Calculated properties

formula  symmetry  system  functional  result
HfNbGe  Pnma  (103) surface plane  DFT-r2SCAN  work function 4.07 eV
MgMn6Sn6  P6/mmm  -  DFT-r2SCAN  net magnetic moment 0.00 μB/atom
ordered In0.5Ga0.5Se0.5S0.5  P-3m1  -  G0W0 with spin-orbit coupling  computed band gap 1.98 eV
CuCdAlTe3  Cm  neutral Cu vacancy defect (VCu)  DFT-r2SCAN  change of the net moment by a vacancy 0.00 μB